DFT results

CuPdBiSe3 [P212121], (001) surface, 13.3 Å film; rMS-RPBEl (remark: doubtful: it includes the strain energy of another functional's geometry); surface formation energy 0.1 J/m²
monoclinic Sr₄IrPd(001) slab [C2/c], film 9.6 angstroms in thickness; HSE06 (remark: doubtful: it includes the strain energy of another functional's geometry); surface formation energy 0.5 J/m²
Sc2RuSn [P4/mmm], (110) surface, 4.5 Å film; r²SCAN+SOC; surface formation energy 1.3 J/m²
orthorhombic ordered InP₀.₅As₀.₅(100) slab [Pmn2₁], film 10.6 angstroms in thickness; r²SCAN+SOC (remark: doubtful: it includes the strain energy of another functional's geometry); surface formation energy 0.7 J/m²
Cd4ZnSeTe4 [Cm], (010) surface, 4.5 Å film; r2SCAN; surface formation energy 0.2 J/m²
orthorhombic ScNiGa₂(010) slab [Cmcm], film 9.5 angstroms in thickness; PBEsol; surface formation energy 1.5 J/m²
tetragonal Nb₃B₂(101) slab [P4/mbm], film 8.7 angstroms in thickness; BEEF-vdW (remark: doubtful: it includes the strain energy of another functional's geometry); surface formation energy 3.4 J/m²
rhombohedral Mg₅Bi(101̄0) slab [R32], film 4.8 angstroms in thickness; MACE-MPA-0 (machine-learned potential); surface formation energy 0.6 J/m²